Calculations on RbZnI3 (C2/m, #12) with DFT (LDA) (remark: doubtful) yield a hole mass (harmonic mean over directions) of 1.097 m_e.